DFT results

Formula & Space group & Case & Theory & Result \\
\hline
Sr2CuO3 & Immm & Si substituting for Cu, 1 in 5 & DFT (r2SCAN) & unit-cell edge length a 3.476 Å; unit cell dimension b 4.071 Å; c 12.47 Å; average distance from the impurity site to the 4 nearest atoms 1.708 Å; lattice volume change on a per-atom basis 1.637 % \\
AlB$_{3}$N$_{3}$As & Pm, no. 6 & carbon atom occupying a nitrogen lattice site (site 3 of 3), 1-in-12 replacement & DFT (r2SCAN) & unit-cell edge length a 5.047 Å; unit cell dimension b 2.694 Å; c 6.089 Å; average distance from the impurity site to the 3 nearest atoms 1.520 Å; lattice volume change on a per-atom basis 0.608 % \\
Ba2Cu4GeSb3 & C222 & Pb substituting for Sb (4-fold site), 1 in 9 & DFT (r2SCAN) & unit-cell edge length a 6.489 Å; unit cell dimension b 6.509 Å; c 10.79 Å; average distance from the impurity site to the 4 nearest atoms 2.711 Å; lattice volume change on a per-atom basis 0.479 % \\
CdGaSbS & R3m, no. 160 & - & DFT (r2SCAN) & unit-cell edge length a 4.257 Å; c 20.75 Å \\
Mg$_{3}$Ir$_{3}$ZnGa$_{2}$ & P$\bar{6}$2m, no. 189 & silver atom occupying an iridium lattice site, 1-in-9 replacement & DFT (r2SCAN) & unit-cell edge length a 7.341 Å; c 2.880 Å; average distance from the impurity site to the 13 nearest atoms 2.856 Å; lattice volume change on a per-atom basis 1.584 % \\
Mn$_{2}$GeS$_{4}$ & Fd$\bar{3}$m, no. 227 & - & DFT (r2SCAN) & unit-cell edge length a 10.28 Å \\
ZrPtIn$_{5}$ & P4/mmm, no. 123 & lead atom occupying an indium lattice site (11-fold site), 1-in-20 replacement & DFT (r2SCAN) & unit-cell edge length a 4.668 Å; c 7.234 Å; average distance from the impurity site to the 11 nearest atoms 3.184 Å; lattice volume change on a per-atom basis 1.432 % \\
WAl$_{4}$ & Cm, no. 8 & - & DFT (r2SCAN) & unit-cell edge length a 5.243 Å; unit cell dimension b 17.69 Å; c 5.201 Å \\
ScAg$_{2}$Zn & Cmcm, no. 63 & - & DFT (r2SCAN) & unit-cell edge length a 5.887 Å; unit cell dimension b 10.41 Å; c 4.632 Å; calculated density 7.627 g cm⁻³; avg. NN distance r$_{NN}$ 2.854 Å; minimum distance between any two atoms 2.833 Å \\
ZrIr$_{2}$In & P4/mmm, no. 123 & hafnium atom occupying a zirconium lattice site, 1-in-8 replacement & DFT (r2SCAN) & unit-cell edge length a 4.324 Å; c 3.660 Å; average distance from the impurity site to the 12 nearest atoms 2.900 Å; lattice volume change on a per-atom basis -0.166 % \\
ZrMo$_{2}$O$_{8}$ (zirconium molybdate) & P$\bar{3}$m1, no. 164 & - & r²SCAN+D3(BJ) & unit-cell edge length a 5.892 Å; c 5.801 Å \\
TaMo3S4Te4 & Pm & - & r²SCAN+rVV10 & unit-cell edge length a 5.850 Å; unit cell dimension b 3.366 Å; c 13.66 Å \\
CsInBr$_{3}$ & R$\bar{3}$, no. 148 & cadmium atom occupying an indium lattice site (site 1 of 2), 1-in-6 replacement & DFT (r2SCAN) & unit-cell edge length a 8.022 Å; c 19.84 Å; average distance from the impurity site to the 6 nearest atoms 2.786 Å; lattice volume change on a per-atom basis -3.563 % \\
GeSb$_{4}$S$_{7}$ & P$\bar{3}$m1, no. 164 & - & rev-vdW-DF2 & unit-cell edge length a 3.895 Å; c 21.45 Å \\
MgCu$_{6}$Zn$_{6}$ & P6/mmm, no. 191 & - & DFT (r2SCAN) & unit-cell edge length a 4.923 Å; c 8.388 Å \\
BaSrW$_{2}$O$_{8}$ & I$\bar{4}$m2, no. 119 & - & hybrid DFT (HSE06) & unit-cell edge length a 7.887 Å; c 7.042 Å; calculated density 5.463 g cm⁻³; avg. NN distance r$_{NN}$ 1.916 Å; minimum distance between any two atoms 1.770 Å \\
Sr3Ti2AlO9 & P-3m1 & - & DFT (r2SCAN) & unit-cell edge length a 5.473 Å; c 6.707 Å \\
Ga$_{4}$TeS$_{3}$ & Cm, no. 8 & arsenic atom occupying a tellurium lattice site, 1-in-4 replacement & r²SCAN+D3(BJ) & unit-cell edge length a 15.92 Å; unit cell dimension b 3.704 Å; c 6.418 Å; average distance from the impurity site to the 3 nearest atoms 2.389 Å; lattice volume change on a per-atom basis -2.669 % \\
HfV$_{6}$Ge$_{6}$ & P6/mmm, no. 191 & - & DFT (r2SCAN) & unit-cell edge length a 5.151 Å; c 8.391 Å \\
Ti$_{2}$CoCu & Fm$\bar{3}$m, no. 225 & nickel atom occupying a copper lattice site, 1-in-8 replacement & DFT (r2SCAN) & unit-cell edge length a 5.994 Å; average distance from the impurity site to the 8 nearest atoms 2.578 Å; lattice volume change on a per-atom basis -0.405 % \\
Sn$_{5}$Ge$_{5}$Si$_{2}$ & Pm, no. 6 & indium atom occupying a germanium lattice site (next to 1 Ge and 3 Sn), 1-in-10 replacement & DFT (r2SCAN) & unit-cell edge length a 7.435 Å; unit cell dimension b 4.251 Å; c 10.51 Å; average distance from the impurity site to the 4 nearest atoms 2.712 Å; lattice volume change on a per-atom basis 1.704 % \\
Al$_{4}$CO$_{4}$ (aluminum tetraoxycarbide) & Cmc2$_{1}$, no. 36 & sulfur atom occupying an oxygen lattice site (site 2 of 3), 6.25% S-doped & hybrid DFT (HSE06) & unit-cell edge length a 5.814 Å; unit cell dimension b 8.592 Å; c 9.139 Å; average distance from the impurity site to the 3 nearest atoms 2.194 Å; lattice volume change on a per-atom basis 2.310 % \\
LaCuO3 & R-3c & Mo substituting for Cu, 1 in 8 & DFT (r2SCAN) & unit-cell edge length a 5.567 Å; c 13.29 Å; average distance from the impurity site to the 6 nearest atoms 1.901 Å; lattice volume change on a per-atom basis 3.781 % \\
orthorhombic perovskite zinc metagermanate & - & gallium atom occupying a germanium lattice site, 1-in-8 replacement & DFT (r2SCAN) & unit-cell edge length a 5.091 Å; unit cell dimension b 7.350 Å; c 4.984 Å; average distance from the impurity site to the 6 nearest atoms 1.970 Å; lattice volume change on a per-atom basis 0.678 % \\